First-principles data

When the neutral Ge vacancy (site 4 of 12) in rhombohedral Ge6C in R3m (42-atom supercell) is calculated with DFT (r2SCAN), the mean outward displacement of first-shell atoms from the defect site is -0.445 Å and the maximum displacement of a host atom from its unrelaxed position is 0.475 Å.